Computed values

[DFT (r2SCAN)] MgTiN2 (space group I41/amd), (100) surface, ending in MgTiN2 over MgTiN2: surface relaxation Δz of the outer Ti atoms (relative to the slab center, outward positive) = -0.14 angstrom, surface relaxation Δz of the outer N atoms (relative to the slab center, outward positive) = 0.01 angstrom, surface relaxation Δz of the outer Mg atoms (relative to the slab center, outward positive) = 0.07 angstrom
[r2SCAN with HSE06 band edges] Al₂SrGeO₆ (space group C2/c, monoclinic), Mg replacing Al (Mg_Al): photoluminescence linewidth at 300 K for recombination of a conduction-band electron with the defect in charge state 0 = 0.82 eV
[r2SCAN+rVV10 with HSE06 band edges] Cs2LiScCl6 (space group R-3m), interstitial Li (remark: further charges may be stable): emission linewidth at 300 K for hole capture by the 0 charge state = 0.52 eV
[DFT (r2SCAN)] monoclinic Cu₂SiS₃, (201) surface, outermost layer S, subsurface Si (out of SiS), S (out of CuS) and Cu and, on the other side, outermost layer Cu (out of CuS), subsurface S (out of SiS), Cu, CuS and SiS: averaged surface energy E_surf = 0.46 J m-2, mean direction-averaged surface stress (tensile positive) = -0.2 N/m
[hybrid DFT (HSE06)] tetragonal silver tantalate, (101) surface, outermost layer O, subsurface AgTaO, from the bulk band edges: E_vac − E_CBM = 4.06 eV
[DFT (r2SCAN)] Zr₃Te (space group I-4, tetragonal), dilute Mn impurity (remark: it replaces Te): dissolution energy at saturation = 0.35 eV, ΔV on adding the solute = -3.9 Å³ per solute atom, magnetic moment of the solute atom = 3.5 μB
[DFT (r2SCAN)] Sn₇Ni₂Nd₃ (space group Cmmm, orthorhombic), (010) surface, outermost layer half a plane of NdSn, subsurface 2 Sn: workfunction = 2.70 eV
[r2SCAN+rVV10] Sb2S3 (space group P-1), (001) surface, ending in S over S and Sb: cleavage energy E_cl = 19.6 meV/Å^2, average surface stress (f_xx + f_yy)/2 (positive in tension) = -0.1 N/m
[DFT (r2SCAN)] monoclinic terbium oxide hydroxide, (001) surface, outermost layer O, subsurface H: surface energy per unit area = 0.46 J m-2
[DFT (r2SCAN)] rhombohedral LaAlO3 (space group R-3c), vacancy of Al next to a vacancy of O (remark: the host may rearrange around v_Al–v_O(+1); the host may rearrange around v_Al(-1)): E_bind (positive means attraction) for (V_Al-V_O)• formed from V_Al′ + V_O•• = 1.72 eV
[DFT (r2SCAN)] CaSr₈Ba₄ (space group R-3m, rhombohedral), (10-11) surface, outermost layer Sr, subsurface Ba, Sr, Sr, Ba, Sr and Ca: surface relaxation Δz of the outer Sr atoms (relative to the slab center, outward positive) = -0.11 angstrom
[hybrid DFT (HSE06)] indium gallium zinc oxide (space group P2/m, monoclinic), H–N defect pair (Hᵢ–N_O), ordered alloy: E_bind (positive means attraction) for Fermi energy at mid-gap = 0.80 eV, E_bind (positive means attraction) for Fermi energy at the conduction band edge = 1.43 eV, E_bind (positive means attraction) for neutral pair from neutral constituents = 2.29 eV